LAK gives cubic Laves phase CaPt2 (r2SCAN-optimized geometry) a specific Sharvin conductance, (001) plane of 0.669 ×10¹⁵ S/m², a specific Sharvin conductance, (110) plane of 0.689 ×10¹⁵ S/m² and a specific Sharvin conductance, (111) plane of 0.649 ×10¹⁵ S/m².
transition-state theory on HSE06-D3(BJ)//r2SCAN+rVV10 gives the reaction [CHO2]* + MoO2Cl2 → Cl* + [CHO2]MoO2Cl* at a full inhibitor layer of HCOOH (bound by HCOOH + OH* → CHO2* + H2O; 4.5 per nm²), less one molecule per cell, on a-Al2O3 slab with 7.2 surface OH per nm² (surface cell area 1.11 nm², p = 10 Pa) (remark: not checked against measurements; one patch of a glass that a learned potential made; other bonds change too; the product can fall back, so it assumes a further step that takes 1 s; the slab has a lower form; with estimated vibrations) a log10(net TOF / s⁻¹) at 250 °C, without competing reactions of -9.6, a log10(net TOF / s⁻¹) at 400 °C, without competing reactions of -10.5 and a log10(net TOF / s⁻¹) at 550 °C, without competing reactions of -11.0.
DFT (LDA) predicts that Pca2₁ ZrO2 with 6.25% Y on cation sites, compensated by vacancies on 1.56% of O sites (ε = +2% (biaxial), (111) film, Zr30Y2O63 SQS supercell, uniform P reversal along the tetragonal-mediated path) (remark: not checked against measurements; the tetragonal structure is distorted) has an energy barrier to polarisation reversal, ΔEb of 19.5 meV per formula unit, an energy difference between the reversed and initial states at fixed dopant positions of 10.6 meV per formula unit and a switched charge density along c divided by two (Ps) of 44.9 μC/cm2.
DFT (r2SCAN) gives boron on the nickel site in NiAl [Pm-3m, no. 221] (remark: not checked against measurements) a ΔEf relative to the most stable B site (Ni-rich limit set by E_f = 0 for a native defect) of 1.70 eV, a ΔEf relative to the most stable B site (Al-rich limit set by E_f = 0 for a native defect) of 0.00 eV and an E_f − E_f,min for B sites at mid-range chemical potentials of 0.67 eV.
r2SCAN + Landauer transport predicts that the fcc Cu(111) / about 10 Å of melt-quenched W2B / fcc Cu(111) junction (the lowest in energy of 3 small samples, listed from the bottom up, close-packed rows parallel, the two leads aligned) (remark: this method missed its lab check on sharp joins of pure metals; a learned potential made the glass; the film has reacted with the leads) has a RA of 2.28 fΩ m², an electron reflection coefficient R (mean) of 71.8 % and a ballistic Landauer conductance per unit area of 0.3149 ×10¹⁵ S/m².
DFT (r2SCAN) predicts that an In atom (neighbours O at 2.13, 2.15, 2.16, 2.16, 2.17 and 2.60 Å; nearest metal Ga at 2.97 Å; 4.24 Å from the defect) at an O vacancy (charge +1; the missing O was bonded to 2 In and 1 Ga; nearest metals Ga at 1.8 Å, In at 2.1 Å, In at 2.7 Å, In at 2.9 Å and In at 3.7 Å) in amorphous In-Ga oxide (In:Ga = 3:1) (remark: not checked against measurements; a learned potential made the glass; this method's Ga and In couplings were 30 to 70% too small in two measured radicals; the isotropic part lacks core polarization; this form is never the stable one in HSE06) has an a_iso(¹¹⁵In) of 67.5 MHz, a principal ¹¹⁵In hyperfine coupling constant of least magnitude of 66.0 MHz, an intermediate-magnitude principal value of the ¹¹⁵In hyperfine tensor of 66.3 MHz and a largest-magnitude principal value of the ¹¹⁵In hyperfine tensor of 70.3 MHz.
hybrid DFT (HSE06) gives zirconium on the hafnium site in baddeleyite-type HfO2 (spin-polarized, total moment 0 μB at charge state 0 and 1 μB at charge state -1) (remark: the host also self-traps holes; such values missed their lab check) a full width at half maximum of the emission band at 0 K for hole capture at charge -1 of 0.53 eV.
scalar-relativistic PBE0 gives an isolated system of one neutral oxygen atom and one neutral neon atom (state: lowest found, energy reference: free atoms) (remark: not checked against measurements) an energy relative to the separated atoms at R = 1.3 Å of 4.751 eV, an energy relative to the separated atoms at R = 1.4 Å of 3.818 eV, an energy relative to the separated atoms at R = 1.5 Å of 3.062 eV, an energy relative to the separated atoms at R = 1.6 Å of 1.994 eV, an energy relative to the separated atoms at R = 1.8 Å of 0.838 eV and an energy relative to the separated atoms at R = 2 Å of 0.344 eV.
DFT (r2SCAN) gives an In atom (neighbours O at 2.07, 2.08, 2.12, 2.20 and 2.21 Å; nearest metal Zn at 2.89 Å; 4.27 Å from the defect) at interstitial H (charge 0; as H on metal; nearest metals Zn at 1.7 Å, Zn at 1.7 Å, In at 2.8 Å, Zn at 3.0 Å and In at 3.0 Å) in amorphous InZnO_x (In/Zn = 1/5) (remark: a learned potential made the glass; the structure isn't a minimum in HSE06; this method's Ga and In couplings were 30 to 70% too small in two measured radicals; the isotropic part lacks core polarization; this form is never the stable one in HSE06) an a_iso(¹¹⁵In) of -37.8 MHz, a principal ¹¹⁵In hyperfine coupling constant of least magnitude of -34.6 MHz, an intermediate-magnitude principal value of the ¹¹⁵In hyperfine tensor of -38.6 MHz and a largest-magnitude principal value of the ¹¹⁵In hyperfine tensor of -40.2 MHz.
r2SCAN+rVV10 predicts that the reaction [C4H9S]* + HfCl4 → Cl* + [C4H9S]HfCl3 at a full inhibitor layer of butanethiol (bound by BuSH → C4H9S* + H*; 0.7 per nm²) on amorphous SiO2 dried to 1.4 free OH per nm², with strained Si atoms exposed (supercell area of 1.45 nm²) (remark: not checked against measurements; one patch of a glass that a learned potential made; the slab has a lower form) has an ETS − E(separated reactants) of 0.55 eV, an energy barrier with respect to the adsorbed state of 1.60 eV, an E(adsorbed products) − E(separated reactants) of -0.16 eV and an overall energy change of reaction from isolated reactants to isolated products of 0.67 eV.
DFT-PBEsol gives t-Hf0.5Zr0.5O2 (P42/nmc) (coherent with the (111) plane of the polar phase at +1% biaxial strain, in its own most stable orientation, one SQS supercell (Hf16Zr16O64)) (remark: the same calculation in r2SCAN+rVV10 missed its lab check) an energy relative to the polar orthorhombic Pca2_1 film of 48.5 meV per formula unit.
r2SCAN+rVV10 predicts that an O atom (in O2S; bonded to S) of reacted SO2 (inserted into a surface Si-Si bond) on 2×1-reconstructed Si(100) slab with both atoms of every dimer singly H-terminated (surface coverage 0.85 nm⁻²) (remark: other products may be lower) has a d_O-S of 1.47 Å and a height along the surface normal, measured from the adsorbate-free slab's topmost heavy atom of 2.9 Å.
DFT (r2SCAN) gives (O2)_i in amorphous In–Ga–Zn–O (In:Ga:Zn = 3:1:2) (charge -1, as a superoxide ion, with O bonded to Ga at 2.12 Å, In at 2.59 Å, and O bonded to Ga at 2.21 Å) (remark: a learned potential made the glass) a r(O–O) of 1.319 Å, a highest harmonic wavenumber of the defect with the host atoms frozen of 1192 cm^-1 and an average Bader charge of those O atoms of -0.40 e.
PBEsol on rescaled r2SCAN geometries predicts that H migration by the interstitial mechanism in RuAl [Pm-3m] (remark: not checked against measurements) has an Em (3D diffusion, without ZPE) of 0.18 eV and a 3D diffusion barrier with r2SCAN zero-point correction of 0.12 eV.
ωB97X-D3(BJ) predicts that the gas-phase reaction RuO4 + Si(OSiH3)3 → RuO3 + Si(O)(OSiH3)3 (second reactant: a molecular model of an E′ centre, which is a threefold Si with an unpaired electron; surface modeled: silica) has a length of the reacting Ru–O bond in the first reactant of 1.66 Å, a BO_Mayer(Ru–O) of the reacting bond in reactant 1 of 1.58 and a q_Hirshfeld(Ru) in the first reactant of 1.07 e.
harmonic transition-state theory on r2SCAN+rVV10//rev-vdW-DF2 gives the dissociation of adsorbed HCN into adsorbed CN and H on Ni(111) (remark: the same calculation in rev-vdW-DF2 missed its lab check on barriers) a log10 of the forward rate constant in s⁻¹ at 200 °C of 4.1, a log10 of the forward rate constant in s⁻¹ at 300 °C of 5.9, a log10 of the forward rate constant in s⁻¹ at 400 °C of 7.1, a log10 of the reverse reaction rate per site in s⁻¹ at unit coverages and 300 °C of 4.3 and a log10 of the reactive uptake coefficient per gas-surface collision at T = 300 °C of 0.0.
ωB97M-V/SMD//B3LYP-D4 gives the first transition structure for hydrolytic Si–N bond scission aided by H3PO4 in Si(OH)3-NHSi(OH)3 (a molecular model of silicon nitride) in aqueous medium (3 further explicit waters, etchant at 1 mol/L, associative path; at this point: Si-O forms) a WBI(Si–N_leaving) of 0.50, an IAO charge on the central Si atom of 1.88 e, an IAO charge on the leaving N of -0.97 e and a Wiberg bond index (WBI) for the incipient Si–O bond of 0.20.
ωB97M-V/SMD//B3LYP-D4 predicts that the second saddle point on the path by which water, aided by HF, cleaves the Si–N bond of the silicon nitride model compound Si(OH)3-N(SiH3)2 in aqueous solution (3 further explicit waters, etchant at 1 mol/L, associative path; at this point: Si-N breaks and H transfer) has a WBI(Si–N_leaving) of 0.22, an IAO charge on the central Si atom of 1.88 e and an IAO charge on the leaving N of -1.13 e.
harmonic transition-state theory on rev-vdW-DF2 predicts that the reaction MoNCl3* → MoCl3* + N* on Mo/N-terminated β-Mo2N(001) (remark: this method missed its lab check on barriers; a lower path, on which other bonds change too, may exist; a much lower path may exist) has a log10 of the forward rate constant in s⁻¹ at 200 °C of -4.6, a log10 of the forward rate constant in s⁻¹ at 300 °C of -1.5, a log10 of the forward rate constant in s⁻¹ at 400 °C of 0.8 and a log10 of the reverse reaction rate per site in s⁻¹ at unit coverages and 300 °C of 1.3.
r2SCAN+rVV10 gives InCl3 adsorbed on hydroxylated wurtzite ZnO(0001), with 5.6 bridging OH per nm² (coverage 0.92 per nm², intact) (remark: the slab has an unscreened polarization field; a bond of the surface opens) a shortest interfacial Cl-Zn bond, adsorbate Cl to substrate Zn of 2.31 Å, a shortest interfacial In-O bond, adsorbate In to substrate O of 2.07 Å, a shortest hydrogen bond donated by surface O-H groups, H···Cl distance of 2.34 Å and a largest adsorption-induced change in In-Cl bond length of 0.380 Å.
r2SCAN-D4//PBE0-D3(BJ) predicts that the gas-phase reaction Mo(acac)3 → Mo(acac)2(CH3) + CH3C(O)CHCO (acac: acetylacetonate) (remark: the same calculation in ωB97M-V missed its lab check on main-group barriers; the saddle lies below the separated products; a bond opens before this saddle, over an unknown barrier) has a ΔH‡(298 K), single step of 237.9 kJ/mol.
rev-vdW-DF2 predicts that the reaction CH* → C* + H* on Mo(111) has a transition-state C–H bond length for the bond being broken of 1.49 Å, an imaginary frequency of the transition state (magnitude, rigid slab) of 1096 cm^-1, a net charge on the adsorbate at the saddle point (Bader partitioning) of -1.26 e and a ΔE_ZPE‡ for the forward reaction of -0.15 eV.
DFT (r2SCAN) predicts that the silicon–nitrogen complex (Si_In–N_O) in bixbyite In2O3 (charge +3, C1 symmetry, local vibrational mode: the 5th highest of 6, mostly of atoms other than the defect's N and Si, in a phonon gap) (remark: its lab check passed, but had no case like this) has a vibrational frequency in the harmonic approximation of 277 cm^-1 and a wavenumber ν̃ in the harmonic approximation (Si-30 replacing Si-28 on the defect's Si site) of 276 cm^-1.
PBE0-D3(BJ) gives the gas-phase reaction AsMe2F → AsMe2 + F an As-L bond length in the reactant (L = leaving ligand, bound through F) of 1.765 Å, a Wiberg-Mayer bond order to the leaving group (total) of 0.66, a relaxed stretching force constant of the bond being broken of 368 N/m, a Bader charge of the leaving ligand in the reactant of -0.71 e and an electronic dissociation energy to frozen fragments of 448 kJ/mol.